Calculations on the (110) surface of SrCuAl3 (space group I4mm) with DFT (r2SCAN) yield a work function of 3.72 eV. Calculations on a (010)-oriented Hf3NiPt2 surface (space group C2/c) (no spin) with DFT (r2SCAN) yield a work function of 4.03 eV. Calculations on the (122) surface of CoNi2B (space group Pnma) with DFT (r2SCAN) yield a work function of 4.82 eV. Calculations on a (21-30)-oriented CrFe2 surface (space group P-3m1) with DFT (r2SCAN) yield a work function of 4.40 eV. Calculations on a (111)-oriented Rh3In3Bi4 surface (space group Im-3m) with r2SCAN+rVV10 yield a work function of 4.04 eV. Calculations on the (001) surface of Ta5Ge3 (space group I4/mcm) with DFT (r2SCAN) yield a work function of 3.91 eV. With DFT (r2SCAN), we obtain for a (021)-oriented Sc2Ru3Ga surface (space group Cmmm) a work function of 3.83 eV. With DFT (r2SCAN), we obtain for the (100) surface plane of lithium iron(III) oxide (LiFeO2) (space group Fd-3m) a work function of 4.56 eV. With DFT (r2SCAN), we obtain for the (001) surface of Zr4TiAgIn2 (space group I4/mcm) a work function of 3.81 eV. With DFT (r2SCAN), we obtain for a (20-3)-oriented Ti6O11 surface (space group C2/m) a work function of 4.15 eV. Calculations on the (331) surface of Lu2AgGa (space group Fm-3m) with DFT (r2SCAN) yield a work function of 3.48 eV. Calculations on a (011)-oriented Th2Tc2CoNiSi4 surface (space group Ibam) with DFT (r2SCAN) yield a work function of 4.06 eV. With r2SCAN+D4, we obtain for a (0001)-oriented Pt2Te3 surface (space group R-3m) a work function of 4.62 eV. With DFT (r2SCAN), we obtain for a (101)-oriented Pt7Al surface (space group P4/mbm) a work function of 5.24 eV. With DFT (r2SCAN), we obtain for a (011)-oriented TiBeSi surface (space group Pnma) a work function of 4.71 eV. With DFT-PBEsol, we obtain for a (041)-oriented ZrIn surface (space group Cmcm) a work function of 4.38 eV. With DFT (r2SCAN), we obtain for the (10-1) surface of Co2GeSi (space group P21) (no spin) a work function of 4.98 eV. With DFT (r2SCAN), we obtain for a (110)-oriented CaAl3 surface (space group Pm-3m) a work function of 3.94 eV. With DFT (r2SCAN), we obtain for a (201)-oriented Pd5B2 surface (space group C2/c) a work function of 4.79 eV. With DFT (r2SCAN), we obtain for the (101) surface of La2Pd3Hg5 (space group Ibam) a work function of 3.67 eV. With r2SCAN+rVV10, we obtain for the (001) surface of C54 TiGe2 (space group Fddd) a work function of 4.21 eV. Calculations on the (100) surface plane of niobium tetratelluride (NbTe4) (space group P4/mcc) with r2SCAN+rVV10 yield a work function of 4.86 eV. With DFT (r2SCAN), we obtain for a (01-12)-oriented Y2ReIr3 surface (space group R-3m) a work function of 3.82 eV. With DFT-PBEsol, we obtain for a (0001)-oriented BaHf2N3 surface (space group P-3m1) a work function of 2.67 eV. With DFT (r2SCAN), we obtain for a (111)-oriented Co10GeB3 surface (space group Fm-3m) a work function of 4.48 eV. Calculations on the (111) surface of ZrIrPt2 (space group P4/mmm) with DFT (r2SCAN) yield a work function of 5.01 eV. Calculations on a (0001)-oriented Y2Re3Ir surface (space group R-3m) with DFT (r2SCAN) yield a work function of 2.60 eV. Calculations on the (101) surface of Pr2PdSn6 (space group Cmmm) with DFT (r2SCAN) yield a work function of 3.87 eV. With r2SCAN+rVV10, we obtain for a (001)-oriented RbRh2Sb2 surface (space group I4/mmm) a work function of 1.43 eV. Calculations on a (100)-oriented TaNb2O6 surface (space group P2_1/c) with DFT (r2SCAN) yield a work function of 4.33 eV. Calculations on a (110)-oriented C53O surface (space group F-43m) with DFT (r2SCAN) yield a work function of 4.78 eV. With DFT (r2SCAN), we obtain for the (010) surface of Ta5Ag (space group Cmmm) a work function of 4.07 eV.